bare Ru(0001), reaction Ru(dmbd)(CO)3 → C9H9O3Ru* + H* (by C-H scission; Ru(dmbd)(CO)3 = tricarbonyl(2,3-dimethylbutadiene)ruthenium) at a full inhibitor layer of trimethoxy(propyl)silane (bound by Si(nPr)(OMe)3 → SiC6H15O3* + ½ H2; 1.9 per nm²), 1.57 nm² cell by r2SCAN+rVV10 (remark: an unconfirmed saddle; the inhibitors move aside, over an unknown barrier) → q<sub>B</sub>(reacting Ru, TS) from Bader charge analysis 0.07 e, q<sub>B</sub>(reacting C, TS) from Bader charge analysis -0.15 e, q<sub>B</sub>(reacting H, TS) from Bader charge analysis -0.05 e